Computed values

We ran r²SCAN+rVV10 on elpasolite Cs₂NaYBr₆ in #225 and found that its electrons per atom (filled shells, Cs 5p) is 6.0, its band centre from the valence band top (filled shells, Cs 5p) is -6.56 eV, its electrons per atom (filled shells, Y 4d) is 1.7, its electrons per atom (filled shells, Br 4p) is 5.6 and its band centre from the valence band top (filled shells, Br 4p) is -1.11 eV.
We ran r²SCAN+rVV10 on Ba2PdAs2 in C2/m and found that its electrons per atom (filled shells, As 4p) is 4.3 and its band centre from the Fermi level (filled shells, As 4p) is -1.94 eV.
We ran r²SCAN+rVV10 on C₁₀H₁₀N₄PtS₄ in #2 and found that its electrons per atom (filled shells, Pt 5d) is 8.6, its band centre from the valence band top (filled shells, Pt 5d) is -3.22 eV, its electrons per atom (filled shells, C 2p) is 2.5, its band centre from the valence band top (filled shells, C 2p) is -6.70 eV, its electrons per atom (filled shells, N 2p) is 3.2 and its band centre from the valence band top (filled shells, N 2p) is -5.49 eV.
We ran r2SCAN on BaCa2Ag2In2 in R-3m and found that its electrons per atom (filled shells, Ba 5p) is 6.0, its band centre from the Fermi level (filled shells, Ba 5p) is -13.91 eV, its electrons per atom (filled shells, Ag 4d) is 9.8, its band centre from the Fermi level (filled shells, Ag 4d) is -4.72 eV, its electrons per atom (filled shells, In 5s) is 1.6 and its band centre from the Fermi level (filled shells, In 5s) is -5.30 eV.
When Zr₆FeTe₂ in #189 is calculated with r2SCAN, the electrons per atom (filled shells, Zr 4d) is 3.2, the band centre from the Fermi level (filled shells, Zr 4d) is -1.83 eV, the electrons per atom (filled shells, Fe 3d) is 6.8, the band centre from the Fermi level (filled shells, Fe 3d) is -2.16 eV, the electrons per atom (filled shells, Te 5s) is 1.6 and the band centre from the Fermi level (filled shells, Te 5s) is -13.19 eV.
We ran r2SCAN on CsAuO₂ in #63 and found that its electrons per atom (filled shells, Cs 5p) is 5.9, its band centre from the valence band top (filled shells, Cs 5p) is -7.75 eV, its electrons per atom (filled shells, Au 5d) is 8.8, its band centre from the valence band top (filled shells, Au 5d) is -4.16 eV, its electrons per atom (filled shells, O 2p) is 5.0 and its band centre from the valence band top (filled shells, O 2p) is -2.88 eV.
We ran r²SCAN+rVV10 on Y₄AuPTe₂ in #10 and found that its electrons per atom (filled shells, Y 4d) is 2.1, its electrons per atom (filled shells, Au 5d) is 9.5, its band centre from the Fermi level (filled shells, Au 5d) is -5.31 eV, its electrons per atom (filled shells, P 3p) is 4.0, its band centre from the Fermi level (filled shells, P 3p) is -3.09 eV and its electrons per atom (filled shells, Te 5s) is 1.6.
We ran r2SCAN on Pd₆PtGa in #123 and found that its electrons per atom (filled shells, Pd 4d) is 9.3, its band centre from the Fermi level (filled shells, Pd 4d) is -2.69 eV, its electrons per atom (filled shells, Pt 5d) is 9.0, its band centre from the Fermi level (filled shells, Pt 5d) is -2.67 eV, its electrons per atom (filled shells, Ga 4s) is 1.2 and its band centre from the Fermi level (filled shells, Ga 4s) is -6.97 eV.
We ran r2SCAN on TiNi₉As₂ in #123 and found that its electrons per atom (filled shells, Ti 3d) is 2.9, its band centre from the Fermi level (filled shells, Ti 3d) is -3.00 eV, its electrons per atom (filled shells, Ni 3d) is 8.9, its band centre from the Fermi level (filled shells, Ni 3d) is -2.23 eV, its electrons per atom (filled shells, As 4s) is 1.7 and its band centre from the Fermi level (filled shells, As 4s) is -12.83 eV.
When GdMn2Ge2 in I4/mmm is calculated with r2SCAN, the electrons per atom (filled shells, Gd 5d) is 2.2, the band centre from the Fermi level (filled shells, Gd 5d) is -2.70 eV, the electrons per atom (filled shells, Gd 4f) is 7.1, the band centre from the Fermi level (filled shells, Gd 4f) is -5.54 eV, the electrons per atom (filled shells, Mn 3d) is 5.6 and the band centre from the Fermi level (filled shells, Mn 3d) is -2.97 eV.
We ran r²SCAN+rVV10 on BaSr₂InN in #123 and found that its electrons per atom (filled shells, Ba 5p) is 5.9, its band centre from the Fermi level (filled shells, Ba 5p) is -13.37 eV, its electrons per atom (filled shells, In 5s) is 1.7, its band centre from the Fermi level (filled shells, In 5s) is -4.96 eV, its electrons per atom (filled shells, In 5p) is 3.0 and its band centre from the Fermi level (filled shells, In 5p) is -0.80 eV.
We ran r2SCAN on Ba₃Zn₉In₂ in #71 and found that its electrons per atom (filled shells, In 5p) is 3.2 and its band centre from the Fermi level (filled shells, In 5p) is -2.78 eV.